We ran r2SCAN on P on Si's site with added H near the interface of HfO2/SiO2 on Si(001) (2.1 Å into the Si from interface 1, the upper (001) face of Si against SiO2) (remark: one site in one model; includes a wider rearrangement of the stack; not checked against measurements) and found that its ΔE_rxn for passivation (ref. molecular H2, EF at Si midgap, neg. = exothermic) is -0.68 eV.
When an O vacancy with added 2 H near the interface of Al2O3 on In0.5Ga0.5As(110) (0.3 Å into the amorphous Al2O3 from interface 1, the upper (110) face of In0.5Ga0.5As against Al2O3) is calculated with HISS (remark: one site in one model; includes a wider rearrangement of the stack; not checked against measurements), the ΔE_rxn for passivation at EF = (EC + EV)/2 of In0.5Ga0.5As (molecular H2 reservoir, negative = exothermic) is -0.10 eV.
We ran HISS on a •N≡Ga3 dangling bond with an added H, near the interface of Si3N4 on polar-face GaN (1.0 Å into the GaN from interface 2, the N face, (000-1), of GaN against Si3N4) (remark: one site in one model; a lower structure may be missing; not checked against measurements) and found that its ΔE_rxn for passivation at EF = (EC + EV)/2 of GaN (molecular H2 reservoir, negative = exothermic) is -2.32 eV.